Computed values

r2SCAN run on ZrTi5 [No. 189] finished: Zr-site Vzz = 5.19 ×10²¹ V/m², η of the EFG at Zr = 0.00, modulus of the zirconium nuclear quadrupole coupling e²Qq/h = 22.1 MHz, highest nuclear quadrupole resonance frequency of zirconium = 6.63 MHz
r2SCAN run on Rh2ZnSn [P4/mmm] finished: Sn-site Vzz = 0.47 ×10²¹ V/m², η of the EFG at Sn = 0.00
r2SCAN+rVV10 run on MnFeTe4 [No. 10] finished: Mn-site Vzz = -0.43 ×10²¹ V/m², η of the EFG at Mn = 0.77, modulus of the manganese nuclear quadrupole coupling e²Qq/h = 3.45 MHz, highest nuclear quadrupole resonance frequency of manganese = 0.948 MHz, Fe-site Vzz = 12.6 ×10²¹ V/m², η of the EFG at Fe = 0.15
r2SCAN run on CeY2N3 [P-3m1] finished: Y-site Vzz = 0.35 ×10²¹ V/m², η of the EFG at Y = 0.00
r2SCAN run on Cs2SrNpO6 [No. 225] finished: Cs-site Vzz = 0.00 ×10²¹ V/m², Sr-site Vzz = 0.00 ×10²¹ V/m², Np-site Vzz = 0.00 ×10²¹ V/m², O-site Vzz = 4.29 ×10²¹ V/m², η of the EFG at O = 0.00, modulus of the oxygen nuclear quadrupole coupling e²Qq/h = 2.65 MHz
r2SCAN+rVV10 run on GeTaF7 [No. 4] finished: Ge-site Vzz = -11.1 ×10²¹ V/m², η of the EFG at Ge = 0.15, modulus of the germanium nuclear quadrupole coupling e²Qq/h = 52.7 MHz, highest nuclear quadrupole resonance frequency of germanium = 8.76 MHz, Ta-site Vzz = 29.0 ×10²¹ V/m², η of the EFG at Ta = 0.52
r2SCAN run on CuZn2MnSe4 [No. 121] finished: Se-site Vzz = -2.34 ×10²¹ V/m², η of the EFG at Se = 0.70
r2SCAN run on Sc2RuP [No. 38] finished: Ru-site Vzz = 5.82 ×10²¹ V/m², η of the EFG at Ru = 0.95, modulus of the ruthenium nuclear quadrupole coupling e²Qq/h = 64.8 MHz, highest nuclear quadrupole resonance frequency of ruthenium = 17.3 MHz, P-site Vzz = -2.25 ×10²¹ V/m², η of the EFG at P = 0.01